DFT results

r²SCAN run on Mo₆PtGe (Pm3̄, cubic) finished: electronic DOS at the Fermi energy = 0.46 per eV per atom
r²SCAN run on Mg2Ru5GeB2 (P4/mbm) finished: electronic DOS at the Fermi energy = 0.68 per eV per atom
r²SCAN run on Sr2AgAu4Zn3 (P-4m2) finished: electronic DOS at the Fermi energy = 0.43 per eV per atom
r²SCAN run on Hf₂TiC₃ (Pnma, orthorhombic) finished: electronic DOS at the Fermi energy = 0.12 per eV per atom
r²SCAN run on YAu₈Zn₂ (C2/m, monoclinic) finished: electronic DOS at the Fermi energy = 0.21 per eV per atom
r²SCAN run on TbMgSn (I4/mmm, tetragonal) finished: electronic DOS at the Fermi energy = 0.34 per eV per atom
r²SCAN run on ScCu8Zn4 (I4/mmm) finished: electronic DOS at the Fermi energy = 0.38 per eV per atom
r²SCAN run on Zn5Ga3 (I-4m2) finished: electronic DOS at the Fermi energy = 0.27 per eV per atom